{"compound": "LaYAl2O6", "space_group": "P4/mmm", "system": "-1.5% biaxial strain in the (001) plane", "method": "DFT-PBE", "theoretical min. direct gap [eV]": 2.993}
{"compound": "Y3Al2BN6", "space_group": "P3m1", "method": "DFT-PBE", "hole effective mass (harmonic mean over directions) [m_0]": 3.436}
{"compound": "Pt4S7Te", "space_group": "No. 160", "method": "DFT-PBE", "theoretical energy band gap [eV]": 0.86}
{"compound": "PbHg3Se2Te2", "space_group": "No. 8", "method": "PBE+D3(BJ)", "theoretical min. direct gap [eV]": 0.458}
{"compound": "WMoO6 (tungsten molybdenum oxide)", "space_group": "No. 139", "system": "P = 7.5 GPa", "method": "DFT-PBEsol", "ΔV/V_0 [%]": -2.997}
{"compound": "NaCuO (sodium copper oxide)", "space_group": "No. 139", "system": "(100) in-plane biaxial strain of -4.5%, no out-of-plane cell relaxation", "method": "DFT-PBE", "CBM effective mass [m_0]": 0.60}
{"compound": "PbCaSn2O6 (lead calcium tin oxide)", "space_group": "No. 123", "method": "PW91", "CBM effective mass [m_0]": 0.23}
{"compound": "intermetallic OsPb", "space_group": "No. 198", "method": "DFT-PBEsol", "softest optical mode frequency at q = 0 (negative if unstable) [cm^-1]": 38.57}
{"compound": "InGaAl2N4 (indium gallium aluminum nitride)", "space_group": "No. 156", "system": "-1% isotropic strain within the (11-20) plane", "method": "DFT-PBEsol", "theoretical energy band gap [eV]": 0.90}
{"compound": "rutile GeO2", "space_group": "No. 136", "experiment": "optical gap = 5.35 eV (rutile, direct-allowed transition)", "method": "DFT-HSE06", "theoretical energy band gap [eV]": 3.54}
{"compound": "dhcp Ag", "method": "DFT-PBEsol", "remark": "without LO-TO splitting", "ω_max(Γ) [cm^-1]": 178}
{"compound": "HgZn3S2Se2", "space_group": "No. 38", "system": "+2% isotropic strain within the (010) plane", "method": "WC", "CBM effective mass [m_0]": 0.08}